Calculated properties

We ran r2SCAN meta-GGA on O(N) in CrWCN [P3m1] (1/9 substitution) (remark: doubtful: the cells may be in different spin or electronic states, so their differences needn't come from the stated change) and found that its ΔE_sub is -2.3 eV.
We ran HSEsol on the (10-11) surface of ZrGe2O6 [P-31m] (12.4 Å film) and found that its calculated VBM–CBM gap is 5.0 eV.
We ran HSE06 hybrid DFT on PtPdS₄ [P2₁/c] and found that its calculated widest DOS gap near the Fermi level EF is 1.319 eV and its calculated E_gap (HOMO-LUMO) is 1.319 eV.
When In(Sn) in IrSnSe [P2₁/c] (1/12 substitution) is calculated with LAK (remark: doubtful: it includes the strain energy of another functional's geometry), the ΔE_sub is 0.6 eV.